compound, space group, case, theory, remark, result
WTe3Se8, R-3m, P = 2 GPa, rVV10, -, electronic density of states near the Fermi level (within about 0.4 eV) 0.411 states/eV per atom
Tl2LiYI6, Fm-3m, -, HSE06, without LO-TO splitting, highest optical phonon frequency at Γ 199 cm-1
ReFeB2, Amm2, -, HSE06, doubtful, lowest optical phonon frequency at Γ (imaginary shown as negative) 198.6 cm-1
BaHBrCl, Pm, -, r2SCAN, -, cell volume per atom 27.2 A^3/atom
YCo4Sn, Cmmm, -, PBEsol, -, electronic density of states near the Fermi level (within about 0.4 eV) 1.367 states/eV per atom; spin polarization ratio near the Fermi energy -49.00 %; Voigt–Reuss–Hill shear modulus 64.41 GPa; VRH Young's modulus 166.0 GPa; maximum phonon frequency at Γ (simulation cell) 300.1 cm-1; highest spin moment of any atom 1.222 Bohr magnetons
LaAgPt2Tl2, Cccm, -, AM05, -, heat of formation -0.22 eV per atom
ordered Ba0.5Ca0.5Te, R3m, -, PET-MAD-S 1.6 (machine-learned potential), -, "Tr(κ_L)/3 at 300 K 3.068 W/(m K); lattice thermal conductivity perpendicular to the c axis at 300 K 2.914 W/(m K); lattice contribution to the c-axis thermal conductivity at 300 K 3.377 W/(m K); mean phonon thermal conductivity κ_ph at 300 K, excluding phonon-isotope scattering 3.120 W/(m K)"
potassium peroxydicarbonate, R-3c, -, SevenNet-l3i5 (machine-learned potential), -, Voigt–Reuss–Hill shear modulus 7.00 GPa; VRH Young's modulus 18.28 GPa; elastic stiffness c11 25.68 GPa; elastic stiffness c12 10.27 GPa; elastic stiffness c13 11.86 GPa; elastic stiffness c33 22.02 GPa
In2NiCu, P4/mmm, -, PET-OMat-S (machine-learned potential), -, Voigt–Reuss–Hill shear modulus 23.50 GPa; VRH Young's modulus 65.12 GPa; elastic stiffness c11 111.9 GPa; elastic stiffness c12 87.11 GPa; elastic stiffness c13 86.75 GPa; elastic stiffness c33 109.3 GPa
Ga2S5, C2/m, -, SevenNet-0+D3(BJ) (machine-learned potential), -, K_0 31 GPa
Li2ZnSi, F-43m, -, PET-OMAD-S (machine-learned potential), -, Voigt–Reuss–Hill shear modulus 40.06 GPa; VRH Young's modulus 97.94 GPa; elastic stiffness c11 86.71 GPa; elastic stiffness c12 44.88 GPa; elastic stiffness c44 61.78 GPa; Poisson's ratio (Voigt–Reuss–Hill average) 0.223
ordered Ca3In0.5Ga0.5O, Fm-3m, P = 2 GPa, PBEsol, -, cell volume per atom 21.1 A^3/atom
Y3SeS2F3, R32, -, r2SCAN, -, electron effective mass m* 0.36 m_e
VMoN2, Amm2, -, r2SCAN+D3(BJ)+SOC, -, electronic density of states near the Fermi level (within about 0.2 eV) 0.469 states/eV per atom
NbW5Mo2, I4/mmm, -, LDA, -, cell volume per atom 15.6 A^3/atom
Sr2SbH, P4/nmm, -, HSE06, doubtful: it includes the strain energy of another functional's geometry, heat of formation -0.99 eV per atom
CsCdBiCl6, P312, -, PBEsol, -, cell volume per atom 35.3 A^3/atom
NaCu2VSe4, P-42m, -, LDA, -, computed band gap 0.67 eV
BaPdO3, P63mc, +1.2% uniaxial strain along [11-20], HSE06, -, computed lowest direct bandgap 3.537 eV
ScMoN3, Cmcm, -, PBEsol, -, heat of formation -0.92 eV per atom
MgIr2Ga, P4/mmm, -, BLYP, -, electronic density of states near the Fermi level (within about 0.2 eV) 0.256 states/eV per atom
YZnNiPb2, I-4m2, -, WC, -, electronic density of states near the Fermi level (within about 0.2 eV) 0.304 states/eV per atom
Al3P2Sb, P-4m2, -, PBEsol, -, cell volume per atom 23.1 A^3/atom
NbMn4In, F-43m, -, rSCAN, -, magnetic moment 2.26 μB/atom